Calculated properties

In3CdZn2Sr3Ba3 (Imm2) by DFT-r2SCAN => mean atomic volume 34.8 Å³ per atom
GaCu3Te4 (I-42m) by DFT-HSE06 => electronic DOS in a window of about ±0.2 eV centered on the Fermi energy 0.521 states/eV per atom
SnPtU (P-62m) by LDA (VWN) => electronic DOS in a window of about ±0.2 eV centered on the Fermi energy 2.578 states/eV per atom, spin polarization near the Fermi level 71.97 %, largest atomic spin magnetic moment 2.173 μB
delafossite InAgO2, (11-20) in-plane biaxial strain of -1% by DFT-r2SCAN => conduction-band effective mass 0.33 m₀
Co2FeGe4 (C2/m) by MACE-MPA-0 (machine-learned potential) => mean atomic volume 14.8 Å³ per atom
Bi3Al2Ga (P3m1), constrained to the GaAl2Sb3 lattice by DFT-PBEsol => Hill-averaged shear modulus GH 21.29 GPa, modulus of elasticity (Hill average) 57.50 GPa, elastic constant C11 96.74 GPa, elastic constant C12 49.17 GPa, elastic constant C13 45.81 GPa, elastic constant C33 101.0 GPa
Sc3As2Se (P63/mmc), [0001] axis strained uniaxially by +3% by DFT-PBEsol => electronic DOS in a window of about ±0.4 eV centered on the Fermi energy 0.332 states/eV per atom, energy relative to the unstrained structure 6.772 meV atom⁻¹, stress along the uniaxial loading direction (positive for tension) 3.624 GPa
Mg3S2Se (Cm) by TM => relative energy E_rel (reference: Cc ordering) 2.669 meV atom⁻¹
RhLiCs2F6 (P-3m1), [11-20] axis strained uniaxially by +2% by DFT-PBEsol (remark: doubtful) => conduction-band effective mass 7.12 m₀
Ni4CoFe (Pmmm) by SCAN+rVV10 (remark: doubtful: it includes the strain energy of another functional's geometry) => ΔHf -0.07 eV/atom
γ-SeO2 (Pmc21) by HSE06+D3(BJ) => computed VBM–CBM gap 5.08 eV
BaPtO3 (Cmcm) by MACE-MPA-0 (machine-learned potential) => Hill-averaged shear modulus GH 51.56 GPa, modulus of elasticity (Hill average) 136.8 GPa, νH 0.326, aggregate compressional wave velocity VP 4.750 km s⁻¹, polycrystalline transverse sound velocity 2.413 km s⁻¹, Debye temperature derived from elastic moduli 332.0 K